[harmonic transition-state theory on optB88-vdW//rev-vdW-DF2] the reaction Ti(NH3)I2* → Ti(NH2)I2* + H* on N/Ti-terminated TiN(100) (remark: the same calculation in rev-vdW-DF2 missed its lab check on barriers): lg(k_fwd/s⁻¹) at 200 °C = 7.1, lg(k_fwd/s⁻¹) at 300 °C = 7.9, lg(k_fwd/s⁻¹) at 400 °C = 8.5, log10 of the reverse rate coefficient in s⁻¹ per surface site at 300 °C, for unit coverages of the reacting species = 2.5
[harmonic transition-state theory on rev-vdW-DF2] C2* → 2 C* on the Pt(111) surface (remark: this method missed its lab check on barriers; no saddle, as the path falls straight to the products): lg(k_fwd/s⁻¹) at 200 °C = 11.2, lg(k_fwd/s⁻¹) at 300 °C = 11.4, lg(k_fwd/s⁻¹) at 400 °C = 11.6, log10 of the reverse rate coefficient in s⁻¹ per surface site at 300 °C, for unit coverages of the reacting species = 1.3
[harmonic transition-state theory on optB88-vdW//rev-vdW-DF2] the reaction SiClI3* → SiClI2* + I* on Ni/Si-terminated NiSi(111) (remark: the same calculation in rev-vdW-DF2 missed its lab check on barriers; the saddle is mainly another motion than the bond's breaking): lg(k_fwd/s⁻¹) at 200 °C = 11.9, lg(k_fwd/s⁻¹) at 300 °C = 12.2, lg(k_fwd/s⁻¹) at 400 °C = 12.3, log10 of the reverse rate coefficient in s⁻¹ per surface site at 300 °C, for unit coverages of the reacting species = -3.8, log10 of the probability of reaction per surface impingement from the gas at 300 °C = 0.0
[harmonic transition-state theory on r²SCAN+rVV10//rev-vdW-DF2] CH3NC(CH3)NCH* + O* → CH3NC(CH3)NC* + OH* on Cu(111) (remark: the same calculation in rev-vdW-DF2 missed its lab check on barriers): log10 of the forward rate constant in s⁻¹ at 200 °C, per site at unit coverages = 3.0, log10 of the forward rate constant in s⁻¹ at 300 °C, per site at unit coverages = 4.8, log10 of the forward rate constant in s⁻¹ at 400 °C, per site at unit coverages = 6.0, log10 of the reverse rate coefficient in s⁻¹ per surface site at 300 °C, for unit coverages of the reacting species = 0.9
[harmonic transition-state theory on RPBE//rev-vdW-DF2] loss of one ligand from Al(CH3CH(CH2)CH3)3* to form Al(CH3CH(CH2)CH3)2* and CH3CH(CH2)CH3* on aluminum/nickel-terminated NiAl(110) (remark: the reactant is unbound in this method, so this means little): lg(k_fwd/s⁻¹) at 200 °C = 10.0, lg(k_fwd/s⁻¹) at 300 °C = 10.4, lg(k_fwd/s⁻¹) at 400 °C = 10.7
[harmonic transition-state theory on r²SCAN+rVV10//rev-vdW-DF2] MoO2(C2H5)Br(ads) → MoO2(C2H4)Br(ads) + H(ads) on the Mo(110) surface (remark: the same calculation in rev-vdW-DF2 missed its lab check on barriers): lg(k_fwd/s⁻¹) at 200 °C = 7.9, lg(k_fwd/s⁻¹) at 300 °C = 8.7, lg(k_fwd/s⁻¹) at 400 °C = 9.3, log10 of the reverse rate coefficient in s⁻¹ per surface site at 300 °C, for unit coverages of the reacting species = 2.1
[harmonic transition-state theory on optB88-vdW//rev-vdW-DF2] surface step Rh(CH2CHCHCH2)* + O* → Rh* + CH2CHCHCH2O* on the Rh(211) surface (remark: the same calculation in rev-vdW-DF2 missed its lab check on barriers; the saddle is only one stage's, and another may be higher; DFT didn't follow the whole path): log10 of the forward rate constant in s⁻¹ at 200 °C, per site at unit coverages = -7.0, log10 of the forward rate constant in s⁻¹ at 300 °C, per site at unit coverages = -3.6, log10 of the forward rate constant in s⁻¹ at 400 °C, per site at unit coverages = -1.2, log10 of the reverse rate coefficient in s⁻¹ per surface site at 300 °C, for unit coverages of the reacting species = 3.7
[harmonic transition-state theory on optB88-vdW//rev-vdW-DF2] AlH(CH3)2* + RhCl3* → AlH(CH3)2Cl* + RhCl2* step on the (110) surface of RhAl with mixed Al/Rh termination (remark: the same calculation in rev-vdW-DF2 missed its lab check on barriers; a bond is so stretched that an adsorbate may be little more than its pieces; the saddle is only one stage's, and another may be higher; DFT didn't follow the whole path): log10 of the forward rate constant in s⁻¹ at 200 °C, per site at unit coverages = 10.9, log10 of the forward rate constant in s⁻¹ at 300 °C, per site at unit coverages = 11.1, log10 of the forward rate constant in s⁻¹ at 400 °C, per site at unit coverages = 11.2, log10 of the reverse rate coefficient in s⁻¹ per surface site at 300 °C, for unit coverages of the reacting species = 4.4
[harmonic transition-state theory on RPBE//rev-vdW-DF2] reaction Mo((CH3)3CN)2(N(CH3)2)2(NH3)* → Mo((CH3)3CN)2(N(CH3)2)2* + NH3* on Mo/N-terminated β-Mo2N(001) (remark: the program warned about an electronic state): lg(k_fwd/s⁻¹) at 200 °C = 13.0, lg(k_fwd/s⁻¹) at 300 °C = 13.1, lg(k_fwd/s⁻¹) at 400 °C = 13.1, log10 of the reverse rate coefficient in s⁻¹ per surface site at 300 °C, for unit coverages of the reacting species = 0.9
[harmonic transition-state theory on RPBE//rev-vdW-DF2] scission of SiH3F* into SiH3* and F* on the (011) face of IrSi terminated by Si (axes b < a < c) (remark: it probably has a faster way to split; the reactant is unbound in this method, so this means little): lg(k_fwd/s⁻¹) at 200 °C = 5.7, lg(k_fwd/s⁻¹) at 300 °C = 6.8, lg(k_fwd/s⁻¹) at 400 °C = 7.5
[harmonic transition-state theory on optB88-vdW//rev-vdW-DF2] dissociation of adsorbed CH3CCHCCH into adsorbed CH2CCHCCH and H on the Al/Ir-terminated IrAl(110) surface (remark: the same calculation in rev-vdW-DF2 missed its lab check on barriers): lg(k_fwd/s⁻¹) at 200 °C = 3.0, lg(k_fwd/s⁻¹) at 300 °C = 4.5, lg(k_fwd/s⁻¹) at 400 °C = 5.6, log10 of the reverse rate coefficient in s⁻¹ per surface site at 300 °C, for unit coverages of the reacting species = 5.1
[harmonic transition-state theory on optB88-vdW//rev-vdW-DF2] dissociation of adsorbed AlBrCl into adsorbed AlCl and Br on the Al/Sc-terminated Al3Sc(111) surface (remark: the same calculation in rev-vdW-DF2 missed its lab check on barriers): lg(k_fwd/s⁻¹) at 200 °C = 11.3, lg(k_fwd/s⁻¹) at 300 °C = 11.5, lg(k_fwd/s⁻¹) at 400 °C = 11.7, log10 of the reverse rate coefficient in s⁻¹ per surface site at 300 °C, for unit coverages of the reacting species = 10.3